According to DFT (r2SCAN), monoclinic Zn3PI3 (#6) has a formation energy from the elements of -0.66 eV/atom.
At the DFT (LDA) level, trigonal NbTiMoS6 (#156) (remark: doubtful: it includes the strain energy of another functional's geometry) shows a formation energy from the elements of -1.20 eV/atom.
According to DFT (LDA), stannite Cu2ZnSiTe4 (#121) has a formation energy from the elements of -0.13 eV/atom.
According to vdW-DF-C09, tetragonal LaGa2Sb (#123) (remark: doubtful: it includes the strain energy of another functional's geometry) has a formation energy from the elements of -0.61 eV/atom.